DFT results

[r2SCAN+rVV10] (101) surface of α-cristobalite SiO2 with 4.9 Q³ silanols/nm², band of the skeletal bend at CH bonded to two C and Ru (mixed with the bend of CH bonded to two C and Ru; skeletal bend at Ru bonded to five C and two O; the higher in wavenumber of 2 such; one mode per cell) at the reacting site before the step O-Ru(C5H5)* + H2O → O-Ru(OH)* + CpH (earlier: RuCp2 binds at O-H and loses Cp as CpH), cell covering 1.6 square nanometres: relative weight of the specified vibration in the band = 50 %